Simulation summary

[r2SCAN ΔSCF] amorphous SiO2 between W(110) electrodes with 1.8 more O per nm², O atom (bonded to 2 Si at 1.62 to 1.63 Å with an angle of 133°; 3.2 Å into the amorphous SiO2 from the electrode's outer plane) in a stack (remark: atoms' shifts narrowly missed their lab check; one small model of the interface; the stack has a lower, rebuilt form; the shift's zero is unsure by a few tenths of an eV): core-level O 1s binding-energy shift (relative to the mean line 3 to 5.5 Å from the metal in the amorphous SiO2) = -0.29 eV
[CCSD(T)//ωB97X-D3(BJ)] gaseous InCl3, name: indium trichloride (remark: not checked against measurements): vertical ionization energy = 11.93 eV, adiabatic ionization energy = 11.11 eV, vertical electron affinity = 1.13 eV, adiabatic electron affinity = 2.40 eV, anion vertical detachment energy = 3.47 eV